At the WC level, Rb2MgCdF6 in Fm-3m shows a lowest optical phonon at the zone centre (negative if imaginary) of 53.98 cm⁻¹.
At the r2SCAN level, Rb3SbSe4 in I-43m (remark: doubtful) shows a mean electron mass of 0.79 m_e.
According to HSE06, Ga₅P₄Sb in Imm2 ((100) in-plane biaxial strain of -0.5%) (remark: without LO-TO splitting) has a top optical phonon of 389 cm-1.
At the r2SCAN level, SrLaAu₂P₂ in P3̄m1 shows a volume of 22.9 Å³/atom.
According to HSE06, In3Al4P4As3 in R3m (at 4 GPa) has a calculated band gap of 1.39 eV.
At the PBEsol level, CrB-type tantalum monoboride (sheared by +1.5% between the [100] and [010] axes) shows a density of states within about 0.2 eV of the Fermi level of 0.210 states/eV per atom, a mean Fermi velocity of 6.584 10⁵ m/s, an energy relative to the unstrained cell of 1.931 meV/atom and a shear stress of 3.731 GPa.
At the PBEsol+D3(BJ) level, SrPbSn₂O₆ in R3 (uniaxial [0001] strain of +1.6%) shows a volume of 14.7 Å³/atom.
According to LDA, laitakarite (Bi₄Se₃) has an energy of formation of -0.23 eV/atom.
At the HSE06 level, delta-Pd₂Al₃ shows a lowest optical phonon at the zone centre (negative if imaginary) of 148.3 cm⁻¹.
According to PBEsol, InAl₅As₄Bi₂ in P3m1 has a density of states within about 0.4 eV of the Fermi level of 0.178 states/eV per atom, a shear modulus (Hill average) of 19.42 GPa, a Young's modulus (Hill average) of 52.23 GPa, an elastic constant C11 of 84.82 GPa, an elastic constant C12 of 41.14 GPa and an elastic constant C13 of 37.67 GPa.
According to SCAN+rVV10, YAsO₃ in R3m has a calculated band gap of 4.51 eV.
At the r2SCAN level, CuAu-I ordered InGaAs₂ (uniaxial [001] strain of +2%) shows a volume of 25.7 Å³/atom.